Computed values

Compound & Symmetry & System & Functional & Remark & Result \\
\hline
Al2BiSbTe4 & P2/m, #10 & pressurized to 2 GPa & r2SCAN & - & longest Bi bond length in the first coordination shell 3.228 angstrom; volumetric strain -4.001 % \\
alpha-bismuth trioxide & - & (001) in-plane biaxial strain of +1.6% & r2SCAN & - & longest Bi bond length in the first coordination shell 2.843 angstrom; perpendicular strain ε⊥ along the (001) normal -0.746 % \\
Bi5SbWO12 & P1, #1 & (010) in-plane biaxial strain of +4.5% & r2SCAN & doubtful: two programs disagree under PBEsol & longest Bi bond length in the first coordination shell 3.156 angstrom \\
Na2LaBiTeS3 & Pm, #6 & under uniaxial strain of +1% in the [001] direction & r2SCAN & - & longest Bi bond length in the first coordination shell 3.056 angstrom; mean transverse strain ε_trans -0.320 % \\
C2BiO3 & C2/m, #12 & (100) in-plane biaxial strain of -2.4% & HSE06+D3 & - & longest Bi bond length in the first coordination shell 2.349 angstrom; perpendicular strain ε⊥ along the (100) normal 2.023 % \\